Computed values

Task: estimate the B3LYP-D4/C-PCM with no outer waters result for aqueous [Zn(C6H5N3)2(H2O)4]²⁺ (octahedral, singlet, ligand bound by 2 ring N, protonated at ring N ×2; ligand, in any protonation state: benzotriazole).
Answer: maximum harmonic vibrational wavenumber 3829 cm⁻¹

Q: What does B3LYP-D4/C-PCM with no outer waters give for [Y(C3H3O4)(H2O)7]²⁺(aq) (square antiprismatic, singlet, ligand bound by 1 carboxyl O, protonated at carboxyl O; ligand, in any protonation state: malonate)?
A: The maximum harmonic vibrational wavenumber is 3835 cm⁻¹.

Task: estimate the B3LYP-D4/C-PCM with no outer waters result for the aqueous [Ti(C6H4O2)2(OH)2]²⁻ ion (distorted octahedral, singlet, ligand bound by 4 phenolic O; ligand, in any protonation state: catecholate).
Answer: maximum harmonic vibrational wavenumber 3809 cm⁻¹

Task: estimate the B3LYP-D4/C-PCM with no outer waters result for aqueous [La(C2O4)2(H2O)4]⁻ (dodecahedral, singlet, ligand bound by 4 carboxyl O; ligand, in any protonation state: oxalate).
Answer: maximum harmonic vibrational wavenumber 3845 cm⁻¹

Task: estimate the B3LYP-D4/C-PCM with no outer waters result for [Co(SO4)(OH)(H2O)4] in water (octahedral, singlet, ligand bound by 1 sulfuryl O; ligand, in any protonation state: sulfate).
Answer: maximum harmonic vibrational wavenumber 3780 cm⁻¹

Q: What does B3LYP-D4/C-PCM with no outer waters give for aqueous [Zn(C3H4N2)3(H2O)3]²⁺ (octahedral, singlet, ligand bound by 3 ring N, protonated at ring N ×3; ligand, in any protonation state: imidazole)?
A: The maximum harmonic vibrational wavenumber is 3836 cm⁻¹.

Q: What does B3LYP-D4/C-PCM with no outer waters give for [Cu(C3H4N2)3(H2O)2]²⁺(aq) (square pyramidal, doublet, ligand bound by 3 ring N, protonated at ring N ×3; ligand, in any protonation state: imidazole)?
A: The maximum harmonic vibrational wavenumber is 3841 cm⁻¹.

Task: estimate the B3LYP-D4/C-PCM with no outer waters result for aqueous [WO(C6H4O2)(C6H5O2)2] (distorted octahedral, singlet, ligand bound by 4 phenolic O and 1 phenolic OH, protonated at coordinated phenolic O and phenolic O; ligand, in any protonation state: catecholate).
Answer: maximum harmonic vibrational wavenumber 3752 cm⁻¹